Calculated properties

Q: What does r2SCAN+rVV10 give for α-PdBi₂?
A: The theoretical band gap is 0.0 eV.
Experiment gives it a band gap of 0 eV (α, a metal, no gap).

Task: estimate the r2SCAN+D4 result for Al(SeH)Se [Pma2].
Answer: theoretical band gap 3.5 eV